Simulation summary

| Compound | Space group | Theory | Result | experimental value |
|---|---|---|---|---|
| trigonal NaCu4S4 | P-3m1 | r2SCAN+rVV10 | density 4.55 g/cm³; energy above competing phases 7 meV/atom; cohesive energy 3.80 eV/atom; states at Fermi level 0.25 per eV per atom | - |
| CsBrF | I4/mmm | rev-vdW-DF2 | density 4.22 g/cm³; energy above competing phases -22 meV/atom | - |
| SrCaAl4 | F-43m | r2SCAN | density 2.92 g/cm³; energy above competing phases 18 meV/atom; cohesive energy 3.35 eV/atom; states at Fermi level 0.44 per eV per atom | - |
| CdSb-type zinc monoantimonide | - | r2SCAN+rVV10 | density 6.46 g/cm³; energy above competing phases -13 meV/atom; cohesive energy 2.29 eV/atom | density 6.38 g/cm³ |
| rhombohedral lead(IV) fluoride (PbF4) | R-3c | r2SCAN+rVV10 | density 5.91 g/cm³; cohesive energy 3.37 eV/atom | PbF4 (I4/mmm): cohesive energy 3.02 eV per atom (heats of formation); PbF4 (tetragonal, I4/mmm): density 6.7 g/cm³ (298 K) |
| tetragonal CaBe2Ge2 | P4/nmm | r2SCAN | density 4.26 g/cm³; energy above competing phases 28 meV/atom; cohesive energy 3.80 eV/atom; states at Fermi level 0.14 per eV per atom | density 4.21 g/cm³ (CaBe2Ge2 type, X-ray diffraction) |
| tetragonal MgCu2CdSb2 | P-4m2 | r2SCAN | density 6.89 g/cm³; energy above competing phases 26 meV/atom; cohesive energy 2.79 eV/atom; states at Fermi level 0.19 per eV per atom | - |
| triclinic scandium thiophosphate (ScPS4) | P-1 | r2SCAN+rVV10 | density 2.57 g/cm³; energy above competing phases -49 meV/atom; cohesive energy 4.44 eV/atom | - |
| pyrochlore Hg2Nb2O7 | - | r2SCAN | density 8.06 g/cm³; energy above competing phases -11 meV/atom; cohesive energy 5.06 eV/atom | - |
| orthorhombic Ti2B | Cmcm | r2SCAN | density 4.54 g/cm³; energy above competing phases 63 meV/atom; cohesive energy 5.72 eV/atom; states at Fermi level 0.83 per eV per atom | - |
| hexagonal ThBeAl | P-6m2 | r2SCAN | density 7.06 g/cm³; energy above competing phases 81 meV/atom; cohesive energy 4.68 eV/atom; states at Fermi level 0.86 per eV per atom | - |
| CuAlSi2As4 | I-42m | r2SCAN | density 4.40 g/cm³; energy above competing phases 33 meV/atom; cohesive energy 3.75 eV/atom | - |